When adsorbed SF$_{6}$ on amorphous SiO$_{2}$ at an OH coverage of 4.1 groups per nm² (0.69 intact molecules per nm²) is calculated with r2SCAN+rVV10 (remark: this method missed its lab check; one small patch, and a learned potential made the glass; the surface is metastable, as it has a lower form), the binding energy to the surface (negative if bound) is -0.41 eV.